Computed values

stannite-type Cu<sub>2</sub>HgGeTe<sub>4</sub> by r2SCANh → volume 28.5 Å^3/atom
Ta<sub>3</sub>V<sub>7</sub>Si<sub>6</sub>(11-20) surface [P-62m, hexagonal] by r2SCAN → surface energy per unit area 2.72 J/m^2
Zn<sub>15</sub>CoV<sub>16</sub>O<sub>48</sub> [P1, triclinic] by r2SCAN+U (remark: the magnetic order is undecided) → largest site-resolved magnetic moment 2.46 Bohr magnetons, magnetisation μ<sub>0M</sub> 0.26 T, energy of the lowest non-ferromagnetic order relative to the ferromagnetic state 0.0 meV per magnetic atom
FeB-type titanium monosilicide [Pnma, orthorhombic] by LDA → bulk modulus 164 GPa
Y<sub>2</sub>Al<sub>3</sub>Si<sub>4</sub>(0 1 1) surface [Cmce, orthorhombic] by r2SCAN → vacuum work function 4.23 eV
MgSnAsP(1 0 2) surface [I2<sub>1</sub>2<sub>1</sub>2<sub>1</sub>, orthorhombic] by r2SCAN+rVV10 → surface energy per unit area 0.85 J/m^2
Sr2Pt7Ga12 [P-6], interstitial Li by r2SCAN (remark: with the framework broken) → binding energy of a single interstitial Li atom -0.02 eV
In2Te [Fmmm] by r2SCAN → volume 29.7 Å^3/atom
NaTaN2 [R-3m] by G0W0 with spin-orbit coupling → calculated VBM–CBM gap 2.25 eV
ZrSbH(0 0 1) surface [P4/nmm, tetragonal] by r2SCAN → vacuum work function 4.55 eV
Be<sub>2</sub>Si<sub>2</sub>As<sub>3</sub>P [C2, monoclinic] by r2SCAN+rVV10 → magnetic moment per atom 0.00 μB/atom
B2 ScCu(1 1 0) surface [Pm-3m, cubic] by r2SCAN → H<sub>2</sub>O adsorption energy using the regularized-restored SCAN (r²SCAN) functional -1.08 eV, NH<sub>3</sub> adsorption energy using the regularized-restored SCAN (r²SCAN) functional -1.08 eV, ΔE<sub>ad</sub>(H<sub>2</sub>O) − ΔE<sub>ad</sub>(NH<sub>3</sub>) from DFT with r²SCAN 0.004 eV